First-principles data

Within GGA-PBEsol, spinel ZnGa2O4 (Fd-3m) (-1.5% uniaxial strain along [111]) is found to have an energy relative to the unstrained cell of 2.021 meV/atom and a uniaxial stress, positive in tension of -4.141 GPa.

Within PET-MAD-S 1.6 (machine-learned potential), Si (Ia3̄) (-0.8% (001) biaxial strain) is found to have an energy relative to the unstrained cell of 1.379 meV/atom and a mean in-plane stress, positive in tension of -1.544 GPa.

Within AM05, ordered Mg₀.₅Cd₀.₅Te (P4̄m2) (+1.2% (001) biaxial strain) is found to have an energy relative to the unstrained cell of 1.121 meV/atom and a mean in-plane stress, positive in tension of 0.448 GPa.

Cd4SSe3 (R3m) (+2% biaxial strain in the (0001) plane) was studied in DFT-LDA, where its energy relative to the unstrained cell equals 6.167 meV/atom and its mean in-plane stress, positive in tension equals 1.828 GPa.

Within r²SCAN, AgF (P63/mmc) (+2.4% biaxial strain in the (0001) plane) is found to have an energy relative to the unstrained cell of 1.989 meV/atom and a mean in-plane stress, positive in tension of 0.884 GPa.

ordered In₀.₄Ga₀.₆As₀.₈Sb₀.₂ (R3m) (-1% (0001) biaxial strain) was studied in r²SCAN, where its energy relative to the unstrained cell equals 2.143 meV/atom and its mean in-plane stress, positive in tension equals -1.322 GPa.

Al4GeO8 (C2/m) (+1% uniaxial strain along [100]) was studied in rigid-ion Morse (force field), where its energy relative to the unstrained cell equals 0.434 meV/atom and its uniaxial stress, positive in tension equals 1.423 GPa.

SrHfO₃ (Cmcm) ((001) in-plane biaxial strain of +3%, no out-of-plane cell relaxation) was studied in r2SCAN-L, where its energy relative to the unstrained cell equals 22.50 meV/atom and its mean in-plane stress, positive in tension equals 8.965 GPa.

halite (NaCl) (+2.4% (110) biaxial strain) was studied in GGA-PBEsol, where its energy relative to the unstrained cell equals 3.710 meV/atom and its mean in-plane stress, positive in tension equals 1.094 GPa.

rhombohedral Bi2Se3 (R-3m) (-1.2% uniaxial strain along [11-20]) was studied in GFN1-xTB (tight binding), where its energy relative to the unstrained cell equals 0.607 meV/atom and its uniaxial stress, positive in tension equals -0.620 GPa.

rhombohedral BaTiO3 (R3m) (+1.6% biaxial strain in the (11-20) plane, other dimensions held) was studied in r²SCAN, where its energy relative to the unstrained cell equals 5.472 meV/atom and its mean in-plane stress, positive in tension equals 4.005 GPa.

GaAlBP₃ (P3m1) (-0.75% (0001) biaxial strain) was studied in r²SCAN, where its energy relative to the unstrained cell equals 1.436 meV/atom and its mean in-plane stress, positive in tension equals -1.680 GPa.

CsPbTlCl₆ (P312) ((112̄0) in-plane biaxial strain of +2%, no out-of-plane cell relaxation) was studied in GGA-PBEsol, where its energy relative to the unstrained cell equals 2.206 meV/atom and its mean in-plane stress, positive in tension equals 0.454 GPa.

Within r²SCAN, 3C-SiC (F4̄3m) (+0.5% (111) biaxial strain) is found to have an energy relative to the unstrained cell of 0.953 meV/atom and a mean in-plane stress, positive in tension of 3.036 GPa.

Ag₂HgSnS₃Se (Cm) (+2% uniaxial deformation along [010]) was studied in r²SCAN, where its energy relative to the unstrained cell equals 1.280 meV/atom and its uniaxial stress, positive in tension equals 0.805 GPa.

zinc blende GaSb (F4̄3m) (-1% (001) biaxial strain) was studied in optB86b-vdW, where its energy relative to the unstrained cell equals 1.422 meV/atom and its mean in-plane stress, positive in tension equals -0.806 GPa.